B3LYP-D4/C-PCM run on the transition state in the aqueous cleavage of the W-O bond of WO2(OH)-OWO2OH (a cluster model of WO3) by acid hydrolysis with H3O⁺, 6 further explicit waters, etchant at 1 mol/L, hydrolysis; at this point: W-O breaks finished: W–O(leaving group) distance = 2.963 angstrom, magnitude of the imaginary vibrational frequency = 37 cm⁻¹